| formula | case | functional | remark | segregation energy from the film's middle (negative if favorable) [eV per Sr] |
|---|---|---|---|---|
| vacuum-separated ZrO$_2$ (101) slab containing 6 cation planes and constructed from the tetragonal structure (space group P42/nmc) | indexing cell: 3.6 × 3.6 × 5.2 Å, surfaces: bare, defects per 45 Å² cell: 1 Sr_Zr and 1 V_O, dopant position: second cation layer | one-shot HSE06 on r2SCAN+rVV10 orbitals and geometries | the same calculation in r2SCAN+rVV10 missed its lab check; the doped film is only metastable with the dopants in the middle | -0.750 |
| vacuum-separated Hf$_{0.5}$Zr$_{0.5}$O$_2$ (101) slab containing 6 cation planes and constructed from the tetragonal structure (space group P42/nmc) | indexed on a 3.6 × 3.6 × 5.2 Å cell, Hf and Zr in alternate planes, bare, doped with 1 Sr for Hf and 1 O vacancy per 45 Å² cell, dopants in the second cation layer | one-shot HSE06 on r2SCAN+rVV10 orbitals and geometries | the same calculation in r2SCAN+rVV10 missed its lab check; the doped film is only metastable; the doped film is only metastable with the dopants in the middle | -2.159 |